Computed values

1. ScAgSe₂ (space group R-3m): DFT (r2SCAN) energy of formation -1.22 eV/atom
2. silicon diphosphide (space group P-42m): r2SCAN+rVV10 energy of formation -0.04 eV/atom
3. AlMgLiAs₂ (space group P-4m2): r2SCAN+rVV10 energy of formation -0.65 eV/atom
4. AuAgBr₄ (space group C2/c): rev-vdW-DF2 energy of formation -0.18 eV/atom
5. PaTh₃O₈ (space group I4/mmm): DFT (r2SCAN) energy of formation -4.09 eV/atom
6. MoTaC (space group Pna2₁), without spin polarization: DFT (r2SCAN) energy of formation -0.42 eV/atom
7. Cd₂PtY (space group Fm-3m): DFT (r2SCAN) energy of formation -0.51 eV/atom
8. PuO₂(OH)₂·4H₂O (space group P1): r2SCAN+rVV10 energy of formation -1.39 eV/atom